{"formula": "C2H8NNaO6P2", "sg": "P-1", "xc": "r2SCAN+rVV10", "occupation n_2p per C atom": 3.2, "mean energy of the filled carbon 2p states measured from the valence band edge [eV]": -4.08, "occupation n_3p per P atom": 1.3, "mean energy of the filled phosphorus 3p states measured from the valence band edge [eV]": -5.01, "occupation n_2p per O atom": 5.0, "mean energy of the filled oxygen 2p states measured from the valence band edge [eV]": -2.59}
{"formula": "ZrTiN", "sg": "Pmmn", "xc": "DFT-r2SCAN", "B0 [GPa]": 162}
{"formula": "C12H8N2O9P2VZn2", "sg": "P-1", "xc": "r2SCAN+rVV10", "V/N [Å³/atom]": 10.6}
{"formula": "CuAu2GeTe4", "sg": "I-4", "xc": "r2SCAN+rVV10", "ρ × λ (worst axis) [×10⁻¹⁶ Ω m²]": 27.7}
{"formula": "Ba2Al2Sb3", "sg": "C2/m", "xc": "r2SCAN+rVV10", "DOS-weighted average of E − EF over occupied Sb 5p states [eV]": -2.69}
{"formula": "Ta4GeP", "sg": "P4/mcc", "xc": "DFT-r2SCAN", "CIE L*": 77, "CIELAB a*": 1, "b* (CIELAB color)": 0.00, "C* value in CIELAB color space": 1}
{"formula": "La2MgPt2Zn3", "sg": "Cm", "xc": "DFT-r2SCAN", "occupation n_3d per Zn atom": 10, "DOS-weighted average of E − EF over occupied Zn 3d states [eV]": -7.26}
{"formula": "CeIrGe", "sg": "Pnma", "xc": "DFT-r2SCAN", "calculated VBM–CBM gap [eV]": 0.00}
{"formula": "Ti3Rh5", "sg": "Cmmm", "xc": "DFT-r2SCAN", "free-carrier plasma frequency [eV]": 3.56, "RMS Fermi velocity [×10⁵ m/s]": 3.68, "product of resistivity and mean free path [×10⁻¹⁶ Ω m²]": 15.6, "minimum unscreened plasma frequency [eV]": 3.32, "largest principal value of ωp [eV]": 3.88, "product of resistivity and electron mean free path along the most favourable axis [×10⁻¹⁶ Ω m²]": 12.9}
{"formula": "PbLa3I3", "sg": "I4_132", "xc": "DFT-HSE06", "calculated VBM–CBM gap [eV]": 0.00}
{"formula": "C12H16FNO5", "sg": "P2_1", "xc": "r2SCAN+rVV10", "average C Bader charge [e]": 0.35, "average H Bader charge [e]": 0.23, "average O Bader charge [e]": -1.18, "average N Bader charge [e]": -1.27, "average F Bader charge [e]": -0.70}
{"formula": "Hf4IrAg", "sg": "P4/mmm", "xc": "DFT-r2SCAN", "wavelength of the dip in reflectivity [nm]": 430, "reflectance at the dip minimum [%]": 48}